Simulation summary

According to transition-state theory on rev-vdW-DF2//r2SCAN+rVV10, the reaction [C5H7O2]* + Ru(C6H6)(chd) → [C5H7O2]Ru(C6H6)* + chd (Ru(C6H6)(chd) = (benzene)(1,3-cyclohexadiene)ruthenium) at a full inhibitor layer of acetylacetone (enol) (bound by Hacac → C5H7O2* + ½ H2; 3.4 per nm²) on clean TiN(100) (in-plane cell area 1.78 nm², pressure of the gas 10 Pa) (remark: not checked against measurements; from a constrained structure, not a true saddle; with estimated vibrations) has a log10 of the reaction probability per surface collision at 250 °C of -53.6. According to transition-state theory on r2SCAN+rVV10, the reaction O-H* + HfCp(NMe2)3 → O-Hf(C5H5)(NMe2)2* + HNMe2 (HfCp(NMe2)3 = (cyclopentadienyl)tris(dimethylamido)hafnium) on β-Si3N4(0001) with 6.0 OH and 6.0 NH per nm² (1.50 nm² cell, gas at 10 Pa) (remark: this method missed its lab check on sticking probabilities; an upper limit; no saddle was found; the slab has a lower form) has a log10 of the reaction probability per surface collision at 250 °C of 0.0. According to transition-state theory on rev-vdW-DF2//r2SCAN+rVV10, the reaction MoOF4 → MoOF3* + F* at a full inhibitor layer of acetylacetone (enol) (bound by Hacac → C5H7O2* + ½ H2; 3.3 per nm²), less one molecule per cell, on clean (110) surface of molybdenum (in-plane cell area 1.54 nm², pressure of the gas 10 Pa) (remark: not checked against measurements; an upper limit; its electronic state is in doubt; with estimated vibrations) has a log10 of the reaction probability per surface collision at 400 °C of 0.0. At the transition-state theory on optB88-vdW//r2SCAN+rVV10 level, the reaction HfCpCl3 → Hf(C5H5)Cl2* + Cl* (HfCpCl3 = trichloro(cyclopentadienyl)hafnium) at a full inhibitor layer of (dimethylamino)trimethylsilane (bound by SiMe3(NMe2) → SiC5H14N* + ½ H2; 2.0 per nm²), less one molecule per cell, on clean (110) surface of tungsten (in-plane cell area 1.48 nm², pressure of the gas 10 Pa) (remark: not checked against measurements; an upper limit; with estimated vibrations) shows a log10 of the reaction probability per surface collision at 250 °C of 0.0. At the transition-state theory on optB88-vdW//r2SCAN+rVV10 level, the reaction O-H* + Mo(NMe2)4 → O-Mo(NMe2)3* + HNMe2 (Mo(NMe2)4 = tetrakis(dimethylamido)molybdenum) on OH-terminated amorphous SiO2 (4.1 OH nm⁻²) (in-plane cell area 1.45 nm², pressure of the gas 10 Pa) (remark: r2SCAN+rVV10 missed its lab check on sticking probabilities; an upper limit; no saddle was found; one patch of a glass that a learned potential made; the slab has a lower form) shows a log10 of the reaction probability per surface collision at 250 °C of 0.0.